Calculated properties

According to r2SCAN, Si on Ga's site with added H near the interface of Al2O3 on Al0.25Ga0.75N(0001) (depth 3.4 Å in the Al0.25Ga0.75N, Ga-polar (0001) face against Al2O3, interface 1) (remark: one site in one model; the passivant doesn't stay bonded at the defect; not checked against measurements) has a binding energy of H referenced to interstitial H (5.0 Å into Al0.25Ga0.75N), Fermi energy at the VBM of Al0.25Ga0.75N, positive = bound of -0.05 eV and a binding energy (bound if positive) versus interstitial H at a depth of 5.0 Å in Al0.25Ga0.75N, Fermi energy at mid-gap of Al0.25Ga0.75N of -0.05 eV.